Calculations on SrMgCuGa2 (Imm2, orthorhombic) with r2SCAN yield a hyperbolic bandwidth of 0.00 eV and an average interband dielectric loss factor ε″ over the 800–2500 nm band of 24.
With r2SCAN, we obtain for Ca2Au3Ga2 (Cmcm) a hyperbolic bandwidth of 0.00 eV and an average interband dielectric loss factor ε″ over the 800–2500 nm band of 41.
Calculations on YCuGa5 (P4/mmm, tetragonal) with r2SCAN yield a hyperbolic bandwidth of 0.00 eV and an average interband dielectric loss factor ε″ over the 800–2500 nm band of 48.
With r2SCAN, we obtain for SrPd2GeSi (P4/nmm) a hyperbolic bandwidth of 0.00 eV and an average interband dielectric loss factor ε″ over the 800–2500 nm band of 40.
With r2SCAN, we obtain for Mg5In4 (I4/mmm) a hyperbolic bandwidth of 0.00 eV and an average interband dielectric loss factor ε″ over the 800–2500 nm band of 73.
With r2SCAN, we obtain for Sr4AgIn3 (P4/mmm, tetragonal) a hyperbolic bandwidth of 0.00 eV and an average interband dielectric loss factor ε″ over the 800–2500 nm band of 23.
With r2SCAN, we obtain for Ba2Au4In2Al (I4/mmm, tetragonal) a hyperbolic bandwidth of 0.00 eV and an average interband dielectric loss factor ε″ over the 800–2500 nm band of 31.
With r2SCAN, we obtain for Pt3Cu2Zn4 (C2/m) a hyperbolic bandwidth of 0.00 eV and an average interband dielectric loss factor ε″ over the 800–2500 nm band of 34.
With r2SCAN, we obtain for Sr2Au4SnSi3 (P-4m2, tetragonal) a hyperbolic bandwidth of 0.00 eV and an average interband dielectric loss factor ε″ over the 800–2500 nm band of 23.
Calculations on BaPt2In (P63/mmc, hexagonal) with r2SCAN yield a hyperbolic bandwidth of 0.29 eV and an average interband dielectric loss factor ε″ over the 800–2500 nm band of 27.
Calculations on La3Ni2Ga4 (C2/m) with r2SCAN yield a hyperbolic bandwidth of 0.00 eV and an average interband dielectric loss factor ε″ over the 800–2500 nm band of 40.
Calculations on CaIn4 (Imma, orthorhombic) with r2SCAN yield a hyperbolic bandwidth of 0.00 eV and an average interband dielectric loss factor ε″ over the 800–2500 nm band of 69.